Computed values

Within ωB97X-D3(BJ), the gas-phase silylation Cu(acac)2 + SiH4 → Cu(SiH3)(acac) + Hacac (Hacac: acetylacetone (enol), acac: acetylacetonate) is found to have a newly formed Cu–Si bond distance in product 1 of 2.30 Å, a Mayer bond index for the Cu-Si bond formed in the first product of 0.93, a q_Hirshfeld(Cu) in product 1 of 0.48 e, an interatomic distance R(H-O) of the newly created bond in the second product of 1.01 Å and a Mayer bond index for the H-O bond formed in the second product of 0.86. the gas-phase silylation Cu(dmap)2 + SiH4 → Cu(SiH3)(dmap) + Hdmap (Hdmap: 1-dimethylamino-2-propanol, dmap: 1-dimethylamino-2-propoxide) was studied in ωB97X-D3(BJ), where its newly formed Cu–Si bond distance in product 1 equals 2.31 Å, its Mayer bond index for the Cu-Si bond formed in the first product equals 0.94, its q_Hirshfeld(Cu) in product 1 equals 0.47 e, its interatomic distance R(H-O) of the newly created bond in the second product equals 0.97 Å and its Mayer bond index for the H-O bond formed in the second product equals 0.96.